At the DFT-HSE06 level, trigonal Pd2AcLiGe2 (P-3m1, No. 164) shows a calculated bandgap of 0.00 eV. According to GW (G0W0 from r²SCAN), hexagonal Sr3BO3P (P6_3/mmc, No. 194) has a calculated bandgap of 3.51 eV.